Computed values

transition-state theory on optB88-vdW//r2SCAN+rVV10 (no better than guessing on published processes) run on bare copper(111) versus amorphous Al2O3, OH coverage 7.2 nm⁻², initial uptake of isopropoxodimethylaluminium after the inhibitor acetic acid (100 Pa; a full layer wherever it stays), at 10 Pa precursor (remark: r2SCAN+rVV10 missed its lab check on sticking probabilities; first steps on ideal surfaces, not a film's selectivity; one patch of a glass that a learned potential made; the slab has a lower form; this approach missed its lab check on selectivity; uptake on Al2O3 may be too low; uptake on Cu(111) is rough) finished: log10 of the uptake rate ratio of Cu(111) to Al2O3 at 250 °C = 14.1, log10 of the uptake rate ratio of Cu(111) to Al2O3 at 350 °C = 12.4